{"formula": "film of rhombohedral LaAlO₃ (101̄4) on cubic AlP (110)", "xc": "r2SCAN+rVV10", "work of separation per unit area [J/m^2]": 2.08, "minimum atom–atom distance between film and substrate [Å]": 1.79, "interface dipole [eV]": -2.10}
{"formula": "bilayer Nb₂CS₂", "xc": "r2SCAN+rVV10", "remark": "this method failed a lab check: work of separation", "separation energy per unit area [J/m^2]": 0.381}
{"formula": "film of rock-salt LiF (100) on orthorhombic Cs₂S₃ (010)", "xc": "r2SCAN+rVV10", "work of separation per unit area [J/m^2]": 0.276, "minimum atom–atom distance between film and substrate [Å]": 2.74, "interface dipole [eV]": 1.09}
{"formula": "film of tetragonal TiH₂ (101) on orthorhombic TiSi (001)", "xc": "r2SCAN+rVV10", "work of separation per unit area [J/m^2]": 2.11, "minimum atom–atom distance between film and substrate [Å]": 1.85, "work function of TiH₂ minus that of TiSi [eV]": -0.0286}
{"formula": "film of cubic V₃Sn (110) on c-BN (110)", "xc": "r2SCAN+rVV10", "remark": "this method failed a lab check: work of separation", "work of separation per unit area [J/m^2]": 3.26}
{"formula": "film of cubic KBr (100) on tetragonal CaO₂ (001)", "xc": "r2SCAN+rVV10", "work of separation per unit area [J/m^2]": 0.376, "minimum atom–atom distance between film and substrate [Å]": 3.09, "interface dipole [eV]": -0.297}
{"formula": "film of orthorhombic SrRuO₃ (010) on orthorhombic YGe₃ (010)", "xc": "r2SCAN+rVV10", "work of separation per unit area [J/m^2]": 5.32, "minimum atom–atom distance between film and substrate [Å]": 2.15, "work function of SrRuO₃ minus that of YGe₃ [eV]": 2.08}
{"formula": "F-43m ZnS(111)B on P-3m1 Sm2O2S(0001), fit 3", "xc": "r2SCAN+rVV10", "work of separation per unit area [J/m^2]": 1.08, "minimum atom–atom distance between film and substrate [Å]": 1.86, "interface dipole [eV]": -0.0400}
{"formula": "film of rhombohedral Y₂C (101̄4) on orthorhombic ZrGe₂ (010)", "xc": "r2SCAN+rVV10", "work of separation per unit area [J/m^2]": 2.82, "minimum atom–atom distance between film and substrate [Å]": 2.27, "work function of Y₂C minus that of ZrGe₂ [eV]": -0.792}
{"formula": "film of hexagonal GaN (101̄0) on orthorhombic ZnGeN₂ (100)", "xc": "r2SCAN+rVV10", "work of separation per unit area [J/m^2]": 3.93, "minimum atom–atom distance between film and substrate [Å]": 1.89, "interface dipole [eV]": -0.157}
{"formula": "film of orthorhombic CaTi₂O₄ (010) on hexagonal K₃Sb (0001)", "xc": "r2SCAN+rVV10", "remark": "this method failed a lab check: work of separation", "work of separation per unit area [J/m^2]": 0.943}
{"formula": "film of cubic SrO (100) on cubic C (100)", "xc": "r2SCAN+rVV10", "work of separation per unit area [J/m^2]": 0.590, "minimum atom–atom distance between film and substrate [Å]": 2.98, "interface dipole [eV]": -1.10}